Simulation summary

DFT-PBEsol predicts that an Al2GaPAs2(100) slab (Imm2, #44) (5.9 Å thin film) has an electron affinity of 5.11 eV.